Simulation summary

crystal	case	theory	A_iso(¹³C) [MHz]	dipolar ¹³C hyperfine coupling constant T (A∥ = a_iso + 2T) [MHz]	local spin population from Voronoi analysis [electrons]
zinc-blende silicon carbide	substitutional Au on the Si site, 3C polytype, charge -2, spin 1/2, about Cs symmetry, nucleus: C with 3 Si at 1.80 to 1.83 Å and 1 Au at 2.14 Å, 3.47 Å from the atom with the most spin, mean of 2 alike	PBEsol on HSE06 geometries	5.07	8.80	0.098